Computed values

At the HSE06 level, an O atom (bonded to 2 Si at 1.65 to 1.67 Å with an angle of 145°; 3.5 Å from the defect's centre; 1.2 Å into the amorphous SiO2 from the Si/SiO2 interface at the channel's lower face) at a Si dangling bond (backed by three Si) (charge +1; 0.8 Å into the Si from the Si/SiO2 interface at the channel's lower face) in a stack of HfO<sub>2</sub>/nitrided SiO<sub>2</sub> bilayer on a (001)-oriented silicon substrate (remark: one small model of the interface) shows a ground-state IAO charge of O of -0.88 e.